orthorhombic Ti$_3$NbPd$_8$ intermetallic (space group No. 71) | GGA-PBEsol (remark: doubtful: the cell and its end members may not have kept one structure) | formation energy referenced to the I4/mmm phases of NbPd$_2$ and TiPd$_2$: -7.255 meV/atom